Simulation summary

wurtzite GaN (P63mc), Mn on Ga's site next to S on N's site, charge 0, spin 5/2, about Cs symmetry, nucleus: Mn with 3 N at 2.02 to 2.03 Å and 1 S at 2.33 Å, part of the defect and with the most spin | PBEsol on HSE06 geometries (remark: not checked against measurements) | C_Q(⁵⁵Mn): 66.0 MHz
Si(100)-(2×1), with one Cl on each dimer atom, etch step (*Si)2(*SiCl)SiCl + H2O(g) → (*Si)2SiCl(OH) + *SiHCl (H2O breaking the Si-Si dimer bond), 1.18 nm² cell | r2SCAN+rVV10 (remark: not checked against measurements) | pre-reaction adsorption energy (negative = favorable): -0.39 eV
the reaction CoCl2* → CoCl* + Cl* on Si-terminated CoSi2(111) precovered with 10.8 H per nm², 1.12 nm² cell | optB88-vdW//rev-vdW-DF2 (remark: this method puts whole depositions too far uphill) | ΔE_rxn (species adsorbed separately): -0.46 eV
Ge(100)-(2×1), with one H on each dimer atom, etch step (*Ge)2(*GeH)GeI + I(g) → (*Ge)(*GeH)GeI2 + *Ge• (I• breaking the Ge-Ge back bond), 1.28 nm² cell | RPBE//r2SCAN+rVV10 (remark: not checked against measurements; without the halogen atom's spin-orbit coupling) | pre-reaction adsorption energy, negative for a bound state: -0.27 eV
interstitial O defect in the near-interface region of a SiO2/4H-SiC(11-20) stack, distance to interface 1 = 0.8 Å, in a-SiO2, CN(Si) = 2 at q = 0, CN(Si) = 2 at q = -2 | HISS (remark: one site in one model; a metastable level in HSE06; its rebonding leaves an atom further out short of a bond; the defect moves or rebonds away from this site; its depth differs with its charge; the same calculation in HSE06 missed its lab check) | (0/-1) charge transition level above the VBM of 4H-SiC: 2.64 eV
a Si dangling bond (backed by three Si) near the interface of HfO2 on Si(001), 0.6 Å into the Si from interface 1, the upper (001) face of Si against HfO2, total charge 0, reaction: Si-H + HF → Si-F + H2 | HSE06 + transition-state theory with a kT/h prefactor (remark: one path at one site in one model; an end point may not be fully relaxed; more than one step, with one saddle converged; not checked against measurements) | log10(k_forward [s⁻¹]), ZPE included, at 125 °C: -3.0 | log10(k_forward [s⁻¹]), ZPE included, at 400 °C: 3.7
Rh_5 on OH-covered monoclinic HfO2(-111) (terminal OH: 2.3 nm⁻², bridging OH: 2.3 nm⁻²), most stable 3D or vertical isomer | r2SCAN+rVV10 | closest Rh···Rh contact within the cluster: 2.37 Å | shortest interatomic distance to O in the surface: 2.12 Å | Bader charge transfer from the cluster to the support (positive when the cluster loses electrons): 0.12 e | Hirshfeld-partitioned net spin moment on the supported cluster: 1.0 Bohr magnetons | E_adh, frozen free-cluster reference (positive = bound): 5.26 eV
cubic scandium oxide, Zr dopant on a Sc site paired with a missing O atom, q = +1, 6-fold coordinated Sc site, host Sc–O bond lengths 2.08–2.16 Å | DFT-r2SCAN (remark: such values missed their lab check) | initial-state chemical shift of the oxygen 1s binding energy for one atom 3.2 Å from the centre of the defect, referenced to the perfect lattice: 0.28 eV | initial-state chemical shift of the oxygen 1s binding energy for one atom 3.3 Å from the centre of the defect, referenced to the perfect lattice: 0.30 eV | initial-state chemical shift of the oxygen 1s binding energy for one atom 3.5 Å from the centre of the defect, referenced to the perfect lattice: 0.23 eV | initial-state chemical shift of the oxygen 1s binding energy for one atom 4.1 Å from the centre of the defect, referenced to the perfect lattice: 0.24 eV | initial-state chemical shift of the oxygen 1s binding energy for one atom 4.2 Å from the centre of the defect, referenced to the perfect lattice: 0.19 eV